First-principles data

Al4PAs3 (Cc) | LDA (remark: doubtful) | average electron effective mass 0.32 m0
AsPN2I4 (Cm) | r²SCAN | average electron effective mass 1.31 m0
rhombohedral CdZn3SSe3 (R3m), +1% uniaxial strain along [1-100] | revTPSS | average electron effective mass 0.11 m0
monoclinic InSc2BN4 (Cm), +0.75% biaxial strain in the (010) plane | r²SCAN | average electron effective mass 0.21 m0
monoclinic ScGaAl2N4 (Pm), +0.8% biaxial strain in the (001) plane | PBE | average electron effective mass 0.30 m0
rhombohedral Li8HfO6 (R-3), at 2.5 GPa | PBEsol (remark: doubtful) | average electron effective mass 1.49 m0
monoclinic Hf2GeSiO8 (C2/m) | PBEsol | average electron effective mass 0.40 m0
tetragonal Cd4SSeTe2 (P-42m) | LDA | average electron effective mass 0.04 m0
trigonal CdZnS2 (P3m1) | r²SCAN | average electron effective mass 0.18 m0
Ruddlesden-Popper Sr2SnO4 (I4/mmm), +2.4% biaxial strain in the (100) plane, other dimensions held | PBEsol | average electron effective mass 0.34 m0
orthorhombic PZT 50/50 (Pb2ZrTiO6) (Pmm2), +1.5% uniaxial strain along [100] | PBEsol (remark: doubtful) | average electron effective mass 0.99 m0
wurtzite aluminium phosphide (P63mc), -2.4% biaxial strain in the (11-20) plane | r²SCAN | average electron effective mass 0.33 m0